Q: What does r²SCAN give for neutral V_Ge in chromium germanium carbide (space group #59) (Ge-rich conditions)?
A: The formation energy is 0.25 eV.

Q: What does r2SCAN+U give for Li4Fe3CrO8 (space group C222)?
A: The bulk modulus is 143 GPa.

Task: estimate the HSE06+D3 result for AsGa3P2 (space group #36).
Answer: volume 20.4 Å³ per atom

Task: estimate the r²SCAN result for the (10-11) surface of Pt2CuSn4 (space group R-3m).
Answer: surface energy 0.73 J/m²

Q: What does r2SCAN+U give for LiMg2NiO4 (space group C2/m)?
A: The density is 4.18 g/cm³ and the energy above competing phases is 2 meV/atom.

Task: estimate the HSE result for BaGeO5Si (space group #14).
Answer: theoretical band gap 5.81 eV

Task: estimate the r²SCAN result for Nd3Pt2 (space group R-3).
Answer: density 10.31 g/cm³, energy above competing phases 10 meV/atom and states at Fermi level 0.90 per eV per atom

Q: What does r²SCAN give for Zr3Sb (space group I-4)?
A: The density is 7.08 g/cm³, the energy above competing phases is -18 meV/atom, the cohesive energy is 5.48 eV/atom and the states at Fermi level is 0.60 per eV per atom.

Q: What does HSE give for AlKTe2 (space group #140)?
A: The volume is 32.9 Å³ per atom.

Task: estimate the r²SCAN result for Cu3Mg8O12Sb (space group #162).
Answer: density 4.06 g/cm³ and cohesive energy 4.87 eV/atom

Task: estimate the r2SCAN+U result for a neutral O vacancy in YCo2Al3Si2O12 (space group I41/acd).
Answer: change of the net moment by a vacancy 0.00 μB

Task: estimate the r2SCAN+rVV10 result for the (010) surface of Li2CdSiSe4 (space group Pmn21) (against: water).
Answer: semilocal ionisation energy 5.95 eV and semilocal electron affinity 3.33 eV